TaIr8As23 in Pm was studied in DFT (r2SCAN), where its mass density equals 9.16 g/cm^3, its formation energy with respect to competing phases equals 82 meV per atom and its cohesive energy per atom equals 4.53 eV per atom.

Within DFT (r2SCAN), PrRuSnH2 in P63/mmc is found to have a mass density of 7.76 g/cm^3, a formation energy with respect to competing phases of 12 meV per atom and a Fermi-level density of states of 0.44 per eV per atom.

Within r2SCAN+rVV10, against HSE06's band edges, interstitial Ni in Ag3SbSe2S2 in C2 is found to have a donor ionization energy of 0.26 eV and a depth of the defect's deepest level from the nearer band edge of 0.44 eV.

Within DFT (r2SCAN), interstitial H in Co2Al5 in P63/mmc is found to have a binding energy of a single interstitial H atom of -0.35 eV, a relaxation volume of one H interstitial of 3.3 Å^3 and a Δμ_tot of the cell upon incorporation of a single H atom of 0.00 Bohr magnetons.

Pt2Cu in C2/m was studied in DFT (r2SCAN), where its bulk elastic modulus equals 236 GPa.

Tc2Si in I4/mmm was studied in DFT (r2SCAN), where its formation enthalpy equals -0.43 eV per atom.

The (112) facet of BaMg6Ga2 in P4/mmm was studied in DFT (r2SCAN) (remark: on (112), next to Ba, Ga and Mg), where its r2SCAN dissociative adsorption energy of H2 (adjacent fragments) equals -0.65 eV.

Within the Wannier-Mott model (on r2SCAN's masses and permittivity), Ag2ZnSiTe4 in I-4 (remark: by the Wannier-Mott model) is found to have a theoretical exciton binding energy included in the optical gap of 0.01 eV.